Calculated properties

r²SCAN gives Zn2HgS2Te (space group I-4m2) (at 3 GPa) an electron band mass of 0.12 m₀.
r²SCAN gives ordered Zr2AuZn0.75Hg0.25 (space group Immm) a theoretical VBM–CBM gap of 0.00 eV.